crystal & symmetry & system & theory & remark & result \\
\hline
TiSiO4 & P2 & +1.6% uniaxial strain along [010] & PBEsol & - & volume 16.1 Å³/atom \\
YFeAl & Amm2 & - & PBE & - & E$_{form}$ -0.30 eV/atom \\
YAl$_{3}$N$_{4}$ & Cmmm, #65 & - & PBE & - & volume 10.1 Å³/atom \\
SnTe$_{2}$ & - & free-standing 2D crystal & LDA & doubtful & vacuum work function 5.46 eV \\
InAl$_{2}$N$_{3}$ & P3m1, #156 & uniaxial strain ε = +1% along [11$\bar{2}$0] & PBE & - & mean strain normal to the load axis -0.255 % \\
CsCoCl3 & R-3m & on the lattice of CsMnCl3 & WC & doubtful & average DOS within approximately ±0.4 eV of the Fermi level 0.565 states/eV per atom; spin polarization near E$_{F}$ -87.55 % \\
LuInO$_{3}$ & C2/m, #12 & - & SevenNet-0 (machine-learned potential) & - & E$_{form}$ -2.59 eV/atom \\
VTaO$_{4}$ & I$\bar{4}$m2, #119 & ↑↓↑↓ spin stacking of (001) planes & r2SCAN & doubtful & average DOS within approximately ±0.4 eV of the Fermi level 0.236 states/eV per atom \\